According to PET-MAD-S 1.6+D3(BJ) (machine-learned potential), W3MoS4Se4 (space group Pm) (+0.75% uniaxial strain along [010]) has a volume of 19.5 Å³/atom.
At the DFT-PBE level, Sr2TiRuO6 (space group No. 87) (-3.6% biaxial strain in (100), no Poisson relaxation) (remark: doubtful) shows a density of states within about 0.2 eV of the Fermi level of 0.259 states/eV per atom and an energy relative to the unstrained cell of 45.94 meV/atom.
At the DFT-r2SCAN level, K3Bi (potassium bismuthide) (space group No. 194) shows a calculated band gap of 0.57 eV.
According to rSCAN, CuGaO2 (copper gallium oxide) (space group No. 156) has a magnetic moment of 0.06 μB/atom.
According to DFT-PBE, CoMg2 (space group No. 164) (in the CoAl2 lattice) has a magnetic moment of 0.29 μB/atom.
According to DFT-PBEsol, a 2D sheet of ordered MoS0.5Se1.5 (uniaxial Δa/a_0 = +3%, with a the shortest lattice vector) (remark: doubtful) has an electron affinity of 3.90 eV.
At the PET-OMAD-S+D3(BJ) (machine-learned potential) level, InGaSe2 (space group R3m) (remark: without LO-TO splitting) shows a highest zone-center phonon of 266 cm-1.
At the MACE-MPA-0 (machine-learned potential) level, TiCoBi (space group No. 216) shows a bulk modulus of 150 GPa.
According to DFT-r2SCAN, TiHf (space group Pmm2) (remark: doubtful: it includes the strain energy of another functional's geometry) has a formation energy of 0.01 eV/atom.
At the rigid-ion Morse (force field) level, NiO (space group R-3m) (+2.4% uniaxial strain along [0001]) shows an energy relative to the unstrained cell of 4.838 meV/atom and a uniaxial stress, positive in tension of 7.112 GPa.
According to DFT-PBE, Sr2HfRuO6 (space group No. 87) (uniaxial [110] strain of -1.2%) has a lattice constant c of 8.157 Å, a density of 7.012 g/cm³, a mean distance to the nearest neighbour of 2.129 Å, a shortest distance from O to its first shell of neighbours of 1.979 Å, a longest distance from O to its first shell of neighbours of 2.070 Å and a mean transverse strain of 0.233 %.
According to DFT-PBE, Pd5AuSn2 (space group Amm2) (remark: doubtful: it includes the strain energy of another functional's geometry) has a formation energy of -0.38 eV/atom.